Calculated properties

Calculations on CrF3 in R-3c with r2SCAN+U yield a hole mass (in the ab plane) of 16 m_e and a hole mass (along c) of 10 m_e.

Calculations on GaAuSc in P-6m2 with r²SCAN yield a mean Bader basin volume (Sc) of 11.4 Å³, a mean Bader basin volume (Au) of 25.9 Å³ and a mean Bader basin volume (Ga) of 17.7 Å³.

With r2SCAN+U, we obtain for AcVAsO6 in P312 a hole mass (in the ab plane) of 4.7 m_e and a hole mass (along c) of 15 m_e.

With r2SCAN shifted to the HSE06 gap, we obtain for KLiSiP2 in C2/m a refractive index at long wavelengths of 2.52, an electronic permittivity of 6.35, a refractive index at 589 nm of 2.64, a birefringence at long wavelengths of 0.237, a birefringence at 589 nm of 0.175 and an onset of direct absorption at 1 per μm of 1.47 eV.

With r²SCAN, we obtain for RhCr3V4 in P4/mmm a bulk modulus of 149 GPa.

Calculations on monoclinic W2DyKO8 with r²SCAN yield a mean electron effective mass of 4.00 electron masses.

With r²SCAN, we obtain for SnCa7Ge2N2 in Cmmm a permittivity at 633 nm (ε1) of 6.6 and a permittivity at 633 nm (ε2) of 11.

Calculations on UCaTlBr6 in P-31c with r2SCAN+U yield an electron density of states mass of 2.8 m_e, an effective density of conduction states at 300 K of 1.2e+20 per cm³, a distance to the next conduction band of its spin of 0.00 eV, a distance to the conduction bottom of the other spin of 0.36 eV, a hole density of states mass of 27 m_e and an effective density of valence states at 300 K of 3.5e+21 per cm³.